Simulation summary

| Formula | Symmetry | System | Theory | Remark | Result |
|---|---|---|---|---|---|
| F_N in a stack of (010)-oriented m-ZrO2 between (001)-oriented TiN electrodes with an O excess of 5.5 nm⁻² | - | in the electrode's outer plane at interface 1, at a site bonded to 5 Ti, 9.2×10¹³ per cm² | LAK | one site in one model | Bader charge of the F atom -0.86 e |
| AlN(0001) with 75% of the surface Al atoms bearing NH2 and 25% bearing NH3 | - | reaction N-H* + HfCp2Cl2 → N-Hf(C5H5)2Cl* + HCl (HfCp2Cl2 = dichlorobis(cyclopentadienyl)hafnium), 1.00 nm² cell, gas at 10 Pa | transition-state theory on rev-vdW-DF2//r2SCAN+rVV10 | this method missed its lab check on sticking probabilities; a higher saddle may lie on the way; an upper limit; the polar slab has an unscreened field | Arrhenius activation energy of the reaction from the adsorbed state (250 °C) 1.71 eV; log10 of the rate constant of the reaction from the adsorbed state in s⁻¹ (250 °C) -4.1; log10 of the reaction probability per collision (250 °C) -17.5 |
| amorphous HfO2 surface with an OH density of 6.7 nm⁻² | - | reaction [C5H7O2]* + Hf(MeCp)2Me(OMe) → Me* + [C5H7O2]Hf(MeCp)2(OMe)* (Hf(MeCp)2Me(OMe) = methoxo(methyl)bis(methylcyclopentadienyl)hafnium) at a full inhibitor layer of acetylacetone (enol) (bound by Hacac + OH* → C5H7O2* + H2O; 3.3 per nm²), 1.19 nm² cell, gas at 10 Pa | transition-state theory on optB88-vdW//r2SCAN+rVV10 | not checked against measurements; a product has no bond to the surface, and might desorb; an unconfirmed saddle; one patch of a glass that a learned potential made; with estimated vibrations | log10 of the reverse rate constant in s⁻¹ (250 °C) 0.0 |
| Ir2Si | Pnma | r2SCAN structure, axes b < a < c | LAK | - | mean Fermi velocity 3.77 ×10⁵ m/s |